Task: estimate the r2SCAN ΔSCF result for a Ge-for-P substitution (GeP) in zinc-blende indium phosphide (charge -1, atom: P with 4 In at 2.54 to 2.58 Å, 4.2 Å from the defect) (remark: such values missed their lab check, which had only other elements; one k-point can split like atoms by about 0.3 eV).
Answer: P 2p core-level shift (CLS) referenced to the ideal bulk crystal -0.29 eV, initial-state term of ΔEB(P 2p) (defective minus perfect crystal) -0.28 eV and final-state contribution to the P 2p core-level shift relative to the perfect crystal -0.01 eV

Q: What does r2SCAN ΔSCF give for P on C's site next to a vacancy of C in 4H-SiC (P63mc) (4H polytype, charge +1, on the C site with 4 Si at 1.89 Å and the C site with 4 Si at 1.88 to 1.90 Å, atom: P with 4 Si at 2.15 to 2.25 Å, part of the defect) (remark: such values missed their lab check, which had only other elements)?
A: The P 2p core-level binding energy shift relative to substitutional P on the Si site in charge state +1 is -2.97 eV, the initial-state component of the P 2p XPS chemical shift, referenced to phosphorus substituting for silicon in the +1 charge state is -2.75 eV and the final-state component of the P 2p CLS (vs. P_Si with q = +1) is -0.22 eV.